{"formula": "Hf2 N2 S1", "sg": "P-3m1, trigonal", "xc": "PET-OMAD-S+D3(BJ) (machine-learned potential)", "E_f [eV atom⁻¹]": -1.99}
{"formula": "Mo1 N2 Nb1", "sg": "P-3m1, trigonal", "case": "+3% strain applied along the [0001] axis", "xc": "GGA-PBEsol", "density of states within about 0.2 eV of the Fermi energy [states/eV per atom]": 0.421}